First-principles data

In4SnS4 (Pa-3) was studied in HSEsol, where its electron effective mass m* equals 0.17 m_e.
MnPt2Se6 (C2/m) (spins ferromagnetic) was studied in rev-vdW-DF2, where its V/N equals 22 Å³/atom.
PtCo4Ti (F-43m) was studied in r2SCAN+rVV10 (remark: doubtful), where its enthalpy of formation equals -0.3 eV/atom.
cubic TaPb2ScO6 (P = 12 GPa) was studied in AM05, where its harmonic mean of the directional hole effective masses equals 0.427 m_e.
Within r2SCAN+D4, In2ZnAg (R-3m) (remark: doubtful) is found to have a mean magnitude of the group velocity on the Fermi surface of 9.840 10⁵ m/s.
Within rigid-ion Morse (force field), Al2Ca3O6 (I4/mmm) is found to have a Voigt–Reuss–Hill shear modulus of 45.85 GPa, a Young's modulus (Voigt–Reuss–Hill average) of 124.9 GPa, an elastic stiffness c11 of 197.1 GPa, an elastic stiffness c12 of 190.0 GPa, an elastic stiffness c13 of 80.43 GPa and an elastic stiffness c33 of 264.6 GPa. In the lab, Al2Ca3O6 (Pa-3) shows a Young's modulus of 145 GPa.
Cd2AgCu3Si2S8 (C2) was studied in OFR2, where its harmonic mean of the directional hole effective masses equals 0.680 m_e.
AlCuLa (P-6m2) was studied in optB88-vdW, where its Θ_D (elastic) equals 226.1 K.
C20H17N3O3 (P1) (P = 4 GPa) was studied in MGGAC (remark: doubtful), where its electron effective mass m* equals 4.49 m_e.
Cu3GeTe2 (P63/mmc) was studied in r2SCAN meta-GGA, where its N(E) within ~0.4 eV of E_F equals 0.312 states/eV per atom.
Zr2Al2TeSe (P4mm) (+2% biaxial strain parallel to (110)) was studied in DFT-LDA, where its N(E) within ~0.2 eV of E_F equals 0.684 states/eV per atom, its elastic strain energy equals 4.994 meV/atom and its mean in-plane normal stress in the tension-positive convention equals 1.967 GPa.
Ni4Co3 (I4/mmm) (+2.4% strain along [001], no Poisson relaxation) was studied in r2SCAN meta-GGA, where its magnetic moment per atom equals 1.2 μB per atom.
CTe2 (Pbcn) was studied in GLLB-SC (remark: doubtful), where its harmonic mean of the directional hole effective masses equals 0.503 m_e.
Within MACE-MPA-0 (machine-learned potential), Zn3Mg2S5 (Imm2) (-1% [010] uniaxial strain) is found to have an elastic strain energy of 0.463 meV/atom and a σ (uniaxial, tension positive) of -0.698 GPa.
Within vdW-DF-cx, Sn2CdCu3O6 (P4mm) (remark: doubtful: it includes the strain energy of another functional's geometry) is found to have an enthalpy of formation of -1.0 eV/atom.
ZrPtSe4 (P2/m) was studied in rev-vdW-DF2, where its enthalpy of formation equals -0.8 eV/atom.
monoclinic Cu2SiS3 (P = 2.5 GPa) was studied in PET-OMat-S+D3(BJ) (machine-learned potential), where its V/N equals 17 Å³/atom.
InNb3 (P4/mmm) was studied in rev-vdW-DF2, where its bulk modulus B_0 equals 145 GPa.
Within GGA-PBEsol, SiO2 (Cc) (+0.75% biaxial strain in the (001) plane) is found to have an elastic strain energy of 0.046 meV/atom and a mean in-plane normal stress in the tension-positive convention of 0.456 GPa.
Within HISS, PbCoSc2 (P4/mmm) is found to have a spin polarization around the Fermi energy of -10.00 %.
Within GGA-PBEsol, Ir6CrTi (P4/mmm) is found to have an elastic stiffness c44 of 277.1 GPa, a ν_H of 0.234, a polycrystalline longitudinal elastic wave velocity v_l of 5.785 km s⁻¹, a speed of sound (shear waves, polycrystal) of 3.411 km s⁻¹ and a Θ_D (elastic) of 469.6 K.
Within SevenNet-0+D3(BJ) (machine-learned potential), Ga4InAs2Sb3 (Imm2) is found to have a bulk modulus B_0 of 48 GPa.
Within MACE-MPA-0 (machine-learned potential), GaCo2Nb2P (I-42d) is found to have a lowest optical phonon frequency at Γ (imaginary shown as negative) of 107.7 1/cm.
SnTe3 (P4/mmm) was studied in RPA@r2SCAN, where its enthalpy of formation equals 0.0 eV/atom.